## Ti₂NiRh₅ (space group Pbam)
r²SCAN results
rigidity modulus: 129 GPa
elastic modulus (E): 330 GPa

## SrInAl (space group Pnma)
r²SCAN results
rigidity modulus: 31 GPa
elastic modulus (E): 75 GPa

## Mn₃Pd₅ (space group Cmmm)
r²SCAN results
largest atom-resolved magnetic moment: 4.16 Bohr magnetons
magnetic polarization J: 0.42 T
magnitude of the spin polarization at the Fermi level: 4 %
min(E_non-FM) − EFM: -82 meV per magnetic atom
experiment: ordered moment = 4.2 μB (orthorhombic, powder, for Mn, one of two inequivalent Mn sites, neutron diffraction)

## beta-CuI (space group P6₃mc)
r²SCAN results
energy of the rocksalt phase relative to this phase: 225 meV atom⁻¹

## Fe5Ga3Ge2 (space group P4/mmm), no spin
r²SCAN results
volume per atom: 11.6 Å³ per atom

## Ba2CoSi2O7 (space group C2/c)
r2SCAN+U results
density: 4.64 g cm⁻³
E_compound − E_competing phases: -20 meV atom⁻¹

## CaH₄P₂O₈ (space group P-1)
r²SCAN results
magnetization M: 0.00 μB per atom

## GaTiTaO₆ (space group P4₂nm)
r²SCAN results
ΔHf: -2.88 eV atom⁻¹

## Ce₃Ni₆Ga₅ (space group Immm)
r²SCAN results
ΔHf: -0.55 eV atom⁻¹

## SrCu₃Mn₄O₁₂ (space group Im-3)
r2SCAN+U results
rigidity modulus: 131 GPa
elastic modulus (E): 328 GPa

## Mg3In (space group P63/mmc)
DFT-LDA results
magnetization M: 0.00 μB per atom

## Mo₂Fe₂₁C₆ (space group Fm-3m)
r²SCAN results
magnetization M: 1.49 μB per atom

## Mg₅VO₆ (space group C2/m)
r2SCAN+DMFT on the frontier bands at 600 K, paramagnetic results
frontier-band DMFT gap in the paramagnetic phase: 6.53 eV
frontier-band DMFT long-time local moment: 3 Bohr magnetons

## MnCo₂Ga₄(112) surface (space group P4/mmm)
r²SCAN results
specific surface energy: 1.43 J/m²

## Sr5FeMo4O15 (space group C2/m), (110) surface
r²SCAN results
specific surface energy: 1.27 J/m²

## B20 CoSi
r²SCAN results
rigidity modulus: 133 GPa
elastic modulus (E): 337 GPa

## Sb₂SiTe₄ (space group R-3m)
r2SCAN+rVV10 results
ΔHf: -0.02 eV atom⁻¹

## CaNiSi₃ (space group I4mm)
r²SCAN results
calculated VBM–CBM gap: 0.00 eV

## SrCa₂O₃ (space group P-3m1)
r²SCAN results
volume per atom: 14.9 Å³ per atom

## CsInH₄ (space group I4₁/amd)
r²SCAN results
remark: the crystal is unstable
energy cost of H₂ loss: -0.14 eV per molecule

## AgSn4Se8 (space group R-3m), element: Sn
r2SCAN+rVV10 results
¹¹⁹Sn ΔδIS (max − min over sites): 0.84 mm/s
¹¹⁹Sn quadrupole splitting: 0.13 mm/s

## In₂Te (space group P-3m1)
r²SCAN results
bulk modulus B: 27 GPa

## 24R-SiC
r²SCAN results
rigidity modulus: 203 GPa
elastic modulus (E): 469 GPa
experiment: SiC (phase not stated): shear modulus = 181 GPa (ceramic, 99.99% pure), Young's modulus = 440 GPa (ceramic, fully dense)

## Bi₂Ge₂Se₅ (space group P-3m1)
HSE results
calculated VBM–CBM gap: 0.62 eV